Computed values

Formula	Symmetry	Theory	Density [g/cm3]	Energy above the lowest-energy combination of other phases [meV/atom]	Cohesive energy [eV atom⁻¹]	Total DOS at the Fermi energy [per eV per atom]
Sn3Cu4Sb	P63/mmc	r2SCAN+rVV10	8.21	9	3.72	0.37